Q: What does vdW-DF2 give for Nb5Si3 (space group I4/mcm) (at 12 GPa)?
A: The density of states within about 0.4 eV of the Fermi energy is 0.416 states/eV per atom.

Task: estimate the r²SCAN+D3(BJ) result for W4Te7S (space group Pm).
Answer: density of states within about 0.4 eV of the Fermi energy 0.227 states/eV per atom